Calculated properties

DFT (r2SCAN) run on β1-Cu3Al (space group Fm-3m), Mo substituting for Al, 1 in 8 finished: ΔE_sub = 2.87 eV
DFT (LDA) run on CoPdGe4 (space group R-3m), Ir substituting for Co, 1 in 4 (remark: doubtful: it includes the strain energy of another functional's geometry) finished: ΔE_sub = -0.09 eV